Computed values

crystal, space group, system, method, remark, E_f [eV]
tetragonal Rb2MgCl2Br2, #139, "neutral V_Mg, 35-atom supercell, elemental reference states", SCAN+rVV10, doubtful: it includes the strain energy of another functional's geometry, 7.7